Calculated properties

crystal & case & method & remark & shortest bond from adsorbate H to surface Zn [Å] & largest change in Si-H bond length on adsorption [Å] \\
\hline
SiH4 adsorbed on bare wurtzite ZnO(10-10) & coverage 0.75 per nm², intact & r2SCAN+rVV10 & at best metastable, as a reacted form is lower in r2SCAN+rVV10 & 1.88 & 0.034 \\